First-principles data

crystal & system & theory & remark & core-level In 3d5/2 binding energy (from the vacuum level of the adsorbate-free surface, calibrated to one measured line) [eV] \\
\hline
bare (111) surface of cubic bixbyite In$_{2}$O$_{3}$ & surface In atom (bonded to 5 O, and to O of the adsorbate; 0.9 Å below the adsorbate-free surface's top heavy atom) beside intact adsorbed acetic acid, θ = 0.56 nm⁻² & r2SCAN ΔSCF on r2SCAN+rVV10 geometries & its calibration, in a metal, may not carry over; at best metastable, as a reacted form is lower & 449.11 \\
clean InP(110) surface & surface In atom (bonded to 3 P, and to As of the adsorbate; 0.5 Å below the adsorbate-free surface's top heavy atom) beside intact adsorbed AsH3, θ = 0.68 nm⁻² & PBEsol ΔSCF on r2SCAN+rVV10 geometries & its lab check passed, but had no case like this; its calibration, in a metal, may not carry over & 449.26 \\